Calculated properties

## HgCd2Te3 (Cc)
r2SCAN+rVV10 results
formation energy: -0.39 eV/atom

## TbCuPb (P6$_{3}$mc), hole-type charge carriers
r2SCAN with spin–orbit coupling results
remark: The undoped crystal's own electrons and holes change the coefficient by 10 μV/K or more up to 10²⁰ per cm³ at 300 K, up to 10²⁰ at 600 K and up to 10²¹ at 900 K, and the second set's often at heavier doping and lower temperature too. Those values, of which some even have their sign reversed, hang on the overlap, and on giving electrons and holes the same relaxation time. r2SCAN can close a real gap. In the DFT code and without spin-orbit coupling, HSE06 gives these bands no gap
highest power factor over relaxation time (300 K): 0.18 ×10¹⁰ W/(m K² s)
highest power factor over relaxation time (600 K): 0.93 ×10¹⁰ W/(m K² s)
highest power factor over relaxation time (900 K): 1.4 ×10¹⁰ W/(m K² s)

## ZnGe(SO4)3 (R3c)
r²SCAN results
strongest infrared line: 952 cm-1
strongest infrared line's intensity: 2078 km/mol
total infrared intensity: 13086 km/mol
highest polar longitudinal frequency: 1316 cm-1

## BaNi$_{3}$FeO$_{8}$ (C2/m), temperature: 600 K
r2SCAN+U results
lattice thermal conductivity: 6.4 W/(m K)
isotopically pure lattice thermal conductivity: 6.4 W/(m K)
lattice thermal conductivity in 100 nm grains: 5.3 W/(m K)
lattice thermal diffusivity: 2.3 mm²/s
isochoric heat capacity: 2.74 MJ/(m³ K)
heat capacity weighted anharmonic linewidth percent of frequency: 2.1

## monoclinic Ca$_{2}$Nb$_{2}$O$_{7}$
r²SCAN results
powder d: 3.67 pm/V
largest d with pump and harmonic polarised alike: 6.89 pm/V
Miller ratio: 0.088 pm/V

## Mg$_{2}$NiO$_{3}$ (C2/m), temperature: 600 K
r2SCAN+U results
lattice thermal conductivity: 11 W/(m K)
isotopically pure lattice thermal conductivity: 11 W/(m K)
lattice thermal conductivity in 100 nm grains: 7.6 W/(m K)
lattice thermal diffusivity: 2.7 mm²/s
isochoric heat capacity: 4.17 MJ/(m³ K)
heat capacity weighted anharmonic linewidth percent of frequency: 2.4

## In$_{2}$SiTe (I$\bar{4}$2d), negative charge carriers (e⁻)
r2SCAN with spin–orbit coupling results
remark: The undoped crystal's own electrons and holes change the coefficient by 10 μV/K or more up to 10¹⁸ per cm³ at 900 K, and the second set's often at heavier doping and lower temperature too. Those values hang on the gap, and on giving electrons and holes the same relaxation time. r2SCAN usually makes a gap too narrow. HSE06 gives these bands a gap of 0.98 eV
highest power factor over relaxation time (with a coefficient of at least 100 microvolt per K, 300 K): 0.96 ×10¹⁰ W/(m K² s)
highest power factor over relaxation time (with a coefficient of at least 100 microvolt per K, 600 K): 42 ×10¹⁰ W/(m K² s)

## CH2HgN5 (P21/c)
r2SCAN and r2SCAN+rVV10 results
highest polar longitudinal frequency: 3513 cm-1

## Cs5SiP3 (Pnma)
HSE results
electronic permittivity: 5.33
refractive index: 2.31
birefringence: 0.271
reflectance below the gap: 0.157
electronic polarisability: 45.4 Å³ per formula unit

## TiAl$_{2}$ (I4$_{1}$/amd), temperature: 300 K
r²SCAN results
remark: metallic, and in good metals electrons carry most of the heat; the lattice part leaves out scattering by electrons, so may be too high
electronic thermal conductivity by Wiedemann Franz at 300 K: 43 W/(m K)
lattice thermal conductivity: 21 W/(m K)
isotopically pure lattice thermal conductivity: 23 W/(m K)
lattice thermal conductivity in 100 nm grains: 15 W/(m K)
lattice thermal diffusivity: 9.3 mm²/s
isochoric heat capacity: 2.30 MJ/(m³ K)
heat capacity weighted anharmonic linewidth percent of frequency: 0.35

## Zr2Ni2InBi (I-42d)
r²SCAN results
mean phonon frequency (Zr): 167 cm-1
mean phonon frequency (Ni): 193 cm-1
mean phonon frequency (In): 140 cm-1
mean phonon frequency (Bi): 110 cm-1

## BaCu(CO$_{3}$)F$_{2}$ (Pbcm)
r2SCAN and HSE06 results
strongest infrared line: 1502 cm-1
strongest infrared line's intensity: 1362 km/mol
total infrared intensity: 4249 km/mol
highest polar longitudinal frequency: 1584 cm-1

## Ba$_{2}$TeF$_{2}$ (I4/mmm), temperature: 300 K
r2SCAN+rVV10 results
lattice thermal conductivity within one 100 nm grain (a): 3.5 W/(m K)
lattice thermal conductivity within one 100 nm grain (b): 3.5 W/(m K)
lattice thermal conductivity within one 100 nm grain (c): 1.7 W/(m K)

## KAlSiS$_{4}$ (I$\bar{4}$)
r2SCAN+rVV10 results
rms displacement along one axis at 0 K (K): 0.067 Å
rms displacement along one axis at 0 K (Al): 0.054 Å
rms displacement along one axis at 0 K (Si): 0.052 Å
rms displacement along one axis at 0 K (S): 0.061 Å

## ZrPtSi (Pnma), hole-type charge carriers
r2SCAN with spin–orbit coupling results
remark: The undoped crystal's own electrons and holes change the coefficient by 10 μV/K or more up to 10²¹ per cm³ at 300 K, up to 10²¹ at 600 K and up to 10²¹ at 900 K, and the second set's often at heavier doping and lower temperature too. Those values, of which some even have their sign reversed, hang on the overlap, and on giving electrons and holes the same relaxation time. HSE06 gives these bands no gap
Seebeck coefficient at 600 K (doping 1e+18 per cm³): -12 μV/K
Seebeck coefficient at 600 K (doping 1e+19 per cm³): -11 μV/K
Seebeck coefficient at 600 K (doping 1e+20 per cm³): 0 μV/K
Seebeck coefficient at 600 K (doping 1e+21 per cm³): 59 μV/K

## Ga$_{2}$Te$_{3}$ (Cc), Te 3d5/2 core-level photoemission
HSE results
binding energy from the valence band top: 569.49 eV

## Zn$_{2}$Ti$_{3}$O$_{8}$ (C2/m), negative charge carriers (e⁻)
HSE06 with spin–orbit coupling results
Seebeck coefficient at 600 K (doping 1e+18 per cm³): -663 μV/K
Seebeck coefficient at 600 K (doping 1e+19 per cm³): -465 μV/K
Seebeck coefficient at 600 K (doping 1e+20 per cm³): -272 μV/K
Seebeck coefficient at 600 K (doping 1e+21 per cm³): -115 μV/K

## zinc-blende BP, hole-type charge carriers
r2SCAN with spin–orbit coupling results
Seebeck coefficient at 300 K (doping 1e+18 per cm³): 511 μV/K
Seebeck coefficient at 300 K (doping 1e+19 per cm³): 316 μV/K
Seebeck coefficient at 300 K (doping 1e+20 per cm³): 141 μV/K
Seebeck coefficient at 300 K (doping 1e+21 per cm³): 37 μV/K

## AlAs
r²SCAN results
mean longitudinal polar phonon: 49 meV

## SrGa2Se2S2 (Cccm), holes
HSE06 with spin–orbit coupling results
highest power factor over relaxation time (300 K): 9.6 ×10¹⁰ W/(m K² s)
highest power factor over relaxation time (600 K): 21 ×10¹⁰ W/(m K² s)
highest power factor over relaxation time (900 K): 32 ×10¹⁰ W/(m K² s)

## CuMg$_{2}$V$_{2}$O$_{8}$ (P2$_{1}$/c), temperature: 300 K
r²SCAN results
lattice thermal conductivity: 6.9 W/(m K)
isotopically pure lattice thermal conductivity: 6.9 W/(m K)
lattice thermal conductivity in 100 nm grains: 4.4 W/(m K)
lattice thermal diffusivity: 2.5 mm²/s
isochoric heat capacity: 2.73 MJ/(m³ K)
heat capacity weighted anharmonic linewidth percent of frequency: 1.6

## X2-Lu2SiO5 (C2/c)
r²SCAN results
mean linear thermal expansion (100 K): 2.6 ppm/K
mean linear thermal expansion (200 K): 4.7 ppm/K
mean linear thermal expansion (300 K): 5.8 ppm/K
mean linear thermal expansion (400 K): 6.4 ppm/K
mean linear thermal expansion (500 K): 6.8 ppm/K
mean linear thermal expansion (700 K): 7.2 ppm/K

## LaSiBO$_{5}$ (P3$_{1}$), temperature: 300 K
r²SCAN results
lattice thermal conductivity: 3.9 W/(m K)
isotopically pure lattice thermal conductivity: 3.9 W/(m K)
lattice thermal conductivity in 100 nm grains: 2.8 W/(m K)
lattice thermal diffusivity: 1.7 mm²/s
isochoric heat capacity: 2.23 MJ/(m³ K)
heat capacity weighted anharmonic linewidth percent of frequency: 1.6

## orthorhombic perovskite YInO$_{3}$
r²SCAN results
remark: has imaginary modes
most imaginary phonon frequency: -30 cm-1
highest phonon frequency: 663 cm-1
highest longitudinal phonon frequency at gamma: 663 cm-1